{"formula": "MgHgTe10 (magnesium mercury telluride)", "sg": "C2/m, #12", "xc": "PBEsol", "cell parameter a [Å]": 10.87, "b lattice parameter [Å]": 8.013, "unit-cell edge length c [Å]": 8.980, "density [g/cc]": 6.599, "average nearest-neighbor distance [Å]": 2.833, "conventional unit-cell parameter β [degrees]": 105.0}
{"formula": "simple cubic elemental tin", "xc": "PBE", "stiffness matrix element C44 [GPa]": 3.04, "isotropic Poisson ratio (VRH)": 0.366, "observed": "Sn (tetragonal, I41/amd): Poisson's ratio = 0.33 (298 K)"}